First-principles data

the gas-phase dissociative electron attachment e⁻ + Ge(OMe)3 → Ge(OMe)2⁻ + OCH3 was studied in ωB97M-V//ωB97X-D3(BJ) (remark: not checked against measurements), where its thermochemical threshold at 0 K equals 1.19 eV.

Bis(ethylbenzene)molybdenum adsorbed on a full inhibitor layer of (dimethylamino)trimethylsilane (bound by SiMe3(NMe2) + H* → SiC3H9* + C2H7N; 2.8 per nm²) on amorphous SiO2 with 4.1 OH per nm² (1.45 nm² cell) was studied in HSE06-D3(BJ)//r²SCAN+rVV10 (remark: not checked against measurements; one patch of a glass that a learned potential made; the slab has a lower form), where its molecular adsorption energy (negative if bound) equals -0.76 eV.

the fragmentation of surface-bound SiH₂N(C(CH₃)(NCH(CH₃)₂))(CH(CH₃)₂) into the adsorbates N,N'-diisopropylacetamidinate and SiH₂ on the cobalt/silicon-terminated (100) face of CoSi (iPr-amd: N,N'-diisopropylacetamidinate) was studied in r²SCAN+rVV10//rev-vdW-DF2 (remark: not checked against measurements; the slab's lower magnetic state isn't used), where its energy change of the surface reaction, each species adsorbed on its own equals -0.49 eV.

an O vacancy with added 2 H near the interface of amorphous SiO2 on amorphous InGaZnO4 (0.3 Å into the amorphous SiO2 from interface 1) was studied in HISS (remark: one site in one model; not checked against measurements), where its total detachment energy of 2 H to free atoms at unchanged charge state +1 equals 3.55 eV, its total detachment energy of 2 H to free atoms at unchanged charge state 0 equals 5.32 eV and its Eb relative to 2 free H atoms (positive if bound), EF at the CBM of a-InGaZnO₄ equals 6.04 eV.